First-principles data

amorphous 2:1:1 indium-gallium-zinc oxide, In atom (bonded to 6 O at 2.14 to 2.28 Å), defect-free, quenched sample 3 by HSE06 on r2SCAN geometries (remark: such values missed their lab check, which had only other elements; a learned potential made the glass) => C_Q(¹¹⁵In) 183 MHz
α-In2Se3 bilayer whose upper layer (4-fold side up) shifts laterally from BaCcB to CbAaC over an AbBcA lower layer (4-fold side down), under a vertical pressure of 0.5 GPa, sites lettered from the bottom, anions in capitals by rev-vdW-DF2 (remark: not checked against measurements; a layer's own planes slip at some shifts, so it may keep its form only by symmetry; sensitive to the choice of valence shells; a change to the β form may be easier than sliding) => sliding activation barrier E_a 30.08 meV per unit cell, areal sliding energy barrier 2.111 meV/Å²
the gas-phase reaction Rh(Me-amd)(cod) + H2 → RhH(cod) + HMe-amd, Me-amd: N,N'-dimethylacetamidinato, cod: 1,5-cyclooctadiene by ωB97M-V//PBE0-D3(BJ) (remark: not checked against measurements) => molar enthalpy of reaction, Δ_rH_m, at 298 K 132.0 kJ mol⁻¹, G(products) − G(reactants) at 298 K and 1 bar 110 kJ mol⁻¹, G(products) − G(reactants) at 500 K and 1 bar 94 kJ mol⁻¹, G(products) − G(reactants) at 700 K and 1 bar 78 kJ mol⁻¹
the gas-phase reaction Ge(OtBu)4 + NH3 → Ge(NH2)(OtBu)3 + tBuOH by PBE0-D3(BJ) (remark: not checked against measurements) => molar enthalpy of reaction, Δ_rH_m, at 298 K 30.1 kJ mol⁻¹, entropy change of the reaction at 298 K and 1 bar 56 J/(mol K)
reaction Ru(chd)(CO)2* → Ru(CO)2* + chd* on Ru(10-15), chd: 1,3-cyclohexadiene by RPBE//rev-vdW-DF2 (remark: this method puts whole depositions too far uphill) => ΔE_rxn (species adsorbed separately) -0.54 eV
O at an interstitial site in amorphous In-Zn oxide (In:Zn = 2:1 at. ratio), at a site where it rests at charge 0 as a peroxide ion, with O bonded to In at 2.07 Å, In at 2.37 Å, and O bonded to Zn at 2.02 Å, In at 2.26 Å, In at 2.28 Å, Fermi level at the conduction band minimum, against ½O2 by DFT (r2SCAN) (remark: a learned potential made the glass; not checked against measurements, and a related check on crystals missed; a single hole may be bound too weakly; one site in one model; includes a lasting rearrangement of the glass) => formation energy in charge state -1 0.01 eV
free-standing 1T-HfSe2 monolayer with one Hf atom replaced by vanadium by hybrid DFT (HSE06) (remark: a carrier spreads over the cell; such sites, shapes and spins missed their lab check) => V–Se bond length to the nearest neighbor (q = 0) 2.62 Å, V Bader charge, charge state 0 1.47 e
c-BN, molybdenum interstitial by r2SCAN with HSE06 band edges (remark: a lower state may be missing; not converged with the cell's size; less sure for a partly filled d or f shell; the host's gap may be too narrow) => E(+/0) - E_VBM 2.43 eV, E_CBM - E(+/0) 3.36 eV
amorphous InGaZnO4 (cooled at 270 K/ps), Ga atom (bonded to 5 O; 3.58 Å from the defect) at an O vacancy holding two H (charge +2; as one H on metal and a hydroxyl; the missing O was bonded to 2 In and 2 Zn; nearest metals Zn at 1.7 Å, Zn at 1.9 Å, In at 2.9 Å, In at 3.4 Å and Ga at 3.5 Å) by LAK on r2SCAN geometries (remark: such values missed their lab check; a learned potential made the glass; includes a lasting rearrangement of the glass) => C_Q (e²qQ/h) of ⁷¹Ga 22.7 MHz
β-Si3N4(0001) with 6.0 F and 6.0 NH per nm², etch step (*N)2(*NH)SiF + H2O(g) → (*N)2SiF(OH)···*NH2 (H2O adding across the Si-N back bond (to *NH)), 1.50 nm² cell by r2SCAN+rVV10 => Si-O distance at the transition state (a bond that the reaction forms) 1.83 Å, N-H distance at the transition state (a bond that the reaction forms) 1.31 Å, scissile O–H bond length in the transition structure 1.17 Å, lower bound on the imaginary frequency of the transition state 1074 1/cm
amorphous indium zinc oxide with an atomic In:Zn ratio of 1:5, O atom (of a hydroxyl; neighbours Zn at 2.00 Å (which has 3 O), Zn at 2.01 Å (4 O), Zn at 2.02 Å (4 O); H at 1.021 Å; 1.02 Å from the defect) at interstitial H (charge -1; as a hydroxyl; nearest metals Zn at 2.4 Å, Zn at 2.5 Å, Zn at 2.5 Å, Zn at 2.6 Å and Zn at 2.7 Å) by LAK ΔSCF on r2SCAN geometries (remark: a learned potential made the glass; metals trap two of the electrons, and in HSE06 such forms are almost never as stable as charge +1; includes a lasting rearrangement of the glass; without the cell's charged background, about 0.2 eV higher per unit of positive charge) => O 1s chemical shift in binding energy, referenced to the average of all O sites in the defect-free film 1.00 eV
surface reaction CCHCHCHC_ads → CHCHC_ads + CHC_ads on Al3Ti(110), Al termination by RPBE//rev-vdW-DF2 (remark: not checked against measurements) => ΔE_rxn (species adsorbed separately) 0.49 eV